{"formula": "LaCeBr6", "sg": "P-6, No. 174", "case": "uniaxial [0001] strain of +3%, laterally clamped", "xc": "PBE", "largest local spin magnetic moment μ_spin [μ_B]": 0.992, "tension-positive uniaxial stress [GPa]": 1.374}
{"formula": "Cs2RbCrO3", "sg": "P2_1/c, No. 14", "xc": "PBE+U", "largest local spin magnetic moment μ_spin [μ_B]": 2.890}
{"formula": "Li2MnF6", "sg": "P-3m1, No. 164", "xc": "r2SCAN", "largest local spin magnetic moment μ_spin [μ_B]": 2.801}
{"formula": "Fe2S2O9", "sg": "Fdd2, No. 43", "xc": "r2SCAN", "largest local spin magnetic moment μ_spin [μ_B]": 3.090}
{"formula": "KNaCrF5", "sg": "Cmcm, No. 63", "xc": "PBE+U", "largest local spin magnetic moment μ_spin [μ_B]": 2.890}
{"formula": "LaYV2O6", "sg": "P-3m1, No. 164", "case": "FM spin arrangement", "xc": "HSE06", "largest local spin magnetic moment μ_spin [μ_B]": 1.512}
{"formula": "Li6V2CrF18", "sg": "C2/m, No. 12", "xc": "PBE+U", "largest local spin magnetic moment μ_spin [μ_B]": 2.000}
{"formula": "InCoF4", "sg": "P2_1/c, No. 14", "xc": "PBE+U", "largest local spin magnetic moment μ_spin [μ_B]": 2.780}
{"formula": "Si2CrMo2N5", "sg": "R3m", "xc": "HSE06", "remark": "not the ground state", "largest local spin magnetic moment μ_spin [μ_B]": 2.128}
{"formula": "MgFe3Si2O8", "sg": "C2/m, No. 12", "xc": "PBE+U", "largest local spin magnetic moment μ_spin [μ_B]": 3.730}
{"formula": "NaMn5O8", "sg": "Pmna, No. 53", "xc": "r2SCAN", "largest local spin magnetic moment μ_spin [μ_B]": 4.390}
{"formula": "Na2Fe2O3F2", "sg": "C2/m", "xc": "r2SCAN", "largest local spin magnetic moment μ_spin [μ_B]": 3.940}